{"compound": "AuCu2Cl3", "space_group": "P-3m1", "method": "DFT-PBEsol", "density [g/cm^3]": 7.013, "avg. NN distance r_NN [Å]": 2.497, "lattice parameter a [Å]": 3.387, "lattice constant c [Å]": 10.26, "average Cu-site bond length (6 nearest neighbors) [Å]": 2.461}
{"compound": "NiBa2B2O6", "space_group": "C2/m", "method": "PBE+U", "total magnetic moment per atom [Bohr magnetons per atom]": 0.00}
{"compound": "TaNbN2", "space_group": "Pmma", "method": "DFT-r2SCAN", "distance from tantalum to the furthest atom in its first coordination sphere [Å]": 2.214}
{"compound": "Al6Cu3Pt", "space_group": "Pm", "system": "-2% [001] uniaxial strain", "method": "PET-MAD-S 1.6 (machine-learned potential)", "strain energy [meV per atom]": 3.823, "uniaxial normal stress (compression negative) [GPa]": -4.078}